First-principles data

cubic Sm2Rh6BC in Fm-3m, cubic
functional: DFT-PBEsol
magnetic moment: 0.98 μ_B/atom

trigonal TiV2S3Se3 in P3m1, trigonal
functional: r²SCAN+D3(BJ)
magnetic moment: 0.23 μ_B/atom